DFT results

According to optB88-vdW, the orthorhombic Nb₂AsP(100) surface (Pmm2, #25) (5.1 Å thick layer) has a work function φ of 4.7 eV.
At the DFT (PBEsol) level, orthorhombic Pb₂LaNbS₅O (Pmm2, #25) shows an E_form of -1.1 eV per atom.